When one impact of a neutral 35 eV Ar atom on molybdenum (110) with 0.5 monolayer of adsorbed oxygen in threefold hollow sites, forming a (2×1) superstructure (normal incidence, aimed 0.1 Å from the highest Mo atom, on a line passing 1.77 Å from O 1.1 Å above the top and 1.78 Å from O 1.1 Å above the top, slab at 0 K, at the moment of greatest force on the projectile) is calculated with r2SCAN+rVV10 on r2SCAN geometries (remark: not checked against measurements; one trajectory, not a mean), the PE vs. resting slab + distant projectile is 23.93 eV.
We ran r2SCAN+rVV10 on r2SCAN geometries on one impact of a neutral 25 eV Ar atom on α-quartz (SiO2) (0001) with 9.7 geminal silanols per nm² and 2.8 per nm² of added HCl (normal incidence, aimed 0.1 Å from the highest Si atom, on a line passing 1.83 Å from H 1.2 Å above the top and 1.46 Å from H 0.7 Å above the top, slab at 0 K, at the moment of greatest force on the projectile) (remark: not checked against measurements; one trajectory, not a mean) and found that its PE vs. resting slab + distant projectile is 8.84 eV.
We ran RPBE on r2SCAN geometries on one impact of a neutral 5 eV O atom on amorphous Si3N4 with NH2 and NH (rearranged configuration) (0 K slab, normal-incidence trajectory whose line lies 1.12 Å from N 4.2 Å under the top and 0.41 Å from Si 5.2 Å under the top, taken at the projectile's force maximum) (remark: not checked against measurements; one trajectory, not a mean; a learned potential made the glass) and found that its PE vs. resting slab + distant projectile is 1.31 eV.
When one impact of a neutral 75 eV Ar atom on fluorinated monoclinic HfO2(-111) with 18.3 × 10¹⁴ F atoms/cm² (at normal incidence, aiming point 0.1 Å from the highest-lying atom (F), impact line 0.08 Å from F 1.8 Å higher than the top and 0.69 Å from Hf at the top, slab temperature 0 K, at the maximum of the force on the projectile) is calculated with DFT-r2SCAN (remark: not checked against measurements; one trajectory, not a mean), the PE vs. resting slab + distant projectile is 32.49 eV.
We ran r2SCAN+rVV10 on r2SCAN geometries on one impact of a neutral 50 eV Ar atom on Cl-terminated Si(111) (one Cl per surface Si atom) (polar angle 0°, aim 0.1 Å from highest Si, trajectory clearing Cl at 2.1 Å above the top by 0.10 Å and Si at the top by 0.10 Å, T_slab = 0 K, at F_max on the projectile) (remark: not checked against measurements; one trajectory, not a mean) and found that its PE vs. resting slab + distant projectile is 26.69 eV.
When one impact of a neutral 25 eV Ar atom on rearranged form of amorphous Al2O3 with F (incident along the normal, aimed at a point 0.1 Å from the highest Al atom, on a line that passes 0.84 Å from F 1.3 Å above the top and 0.10 Å from Al at the top, slab at 0 K, at the moment of the greatest force on the projectile) is calculated with r2SCAN+rVV10 on r2SCAN geometries (remark: not checked against measurements; one trajectory, not a mean; a learned potential made the glass), the PE vs. resting slab + distant projectile is 6.59 eV.
When one impact of a neutral 50 eV Ar atom on clean Cu(111) surface (incidence angle 75° from the surface normal, impact parameters 1.76 and 1.16 Å to two top-layer Cu atoms, slab at 0 K, at peak force on the projectile) is calculated with DFT-r2SCAN (remark: not checked against measurements; one trajectory, not a mean), the PE vs. resting slab + distant projectile is 3.90 eV.
We ran RPBE on r2SCAN geometries on one impact of a neutral 25 eV H atom on bare W(110) (incident along the normal, on a line that passes 0.87 Å from W at the top and 0.84 Å from W 2.1 Å below the top, slab at 0 K, at the moment of the greatest force on the projectile) (remark: not checked against measurements; one trajectory, not a mean; leaves out the loss to the electrons, which may be larger) and found that its PE vs. resting slab + distant projectile is 21.22 eV.
When one impact of a neutral 25 eV Ar atom on clean Al(111) surface (snapshot at peak force on a projectile launched straight down at a 0 K slab, toward a spot 0.1 Å from the highest Al atom, on a line 0.10 Å from a top Al and 1.54 Å from another Al 2.5 Å below the top) is calculated with r2SCAN+rVV10 on r2SCAN geometries (remark: not checked against measurements; one trajectory, not a mean), the PE vs. resting slab + distant projectile is 11.35 eV.
When one impact of a neutral 25 eV O atom on monolayer of MoS2 (incident along the normal, on a line that passes 1.44 Å from S at the top and 1.89 Å from S at the top, slab at 0 K, at the moment of the greatest force on the projectile) is calculated with r2SCAN+rVV10 on r2SCAN geometries (remark: not checked against measurements; one trajectory, not a mean), the PE vs. resting slab + distant projectile is 3.99 eV.
We ran RPBE on r2SCAN geometries on one impact of a neutral 25 eV Ar atom on pristine amorphous InGaZnO4 surface (0 K slab, normal-incidence trajectory whose line lies 0.86 Å from O 2.0 Å under the top and 1.02 Å from Zn 2.0 Å under the top, taken at the projectile's force maximum) (remark: not checked against measurements; one trajectory, not a mean; a learned potential made the glass) and found that its PE vs. resting slab + distant projectile is 15.00 eV.
When one impact of a neutral 25 eV Kr atom on GaN(0001) with 0.75 ML Cl (three per four top-layer Ga atoms) (perpendicular incidence, path 1.42 Å from Cl lying 1.8 Å above the top and 0.16 Å from Ga lying 0.1 Å below the top, slab temperature 0 K, at the time of largest force on the projectile) is calculated with r2SCAN+rVV10 on r2SCAN geometries (remark: not checked against measurements; one trajectory, not a mean), the PE vs. resting slab + distant projectile is 9.48 eV.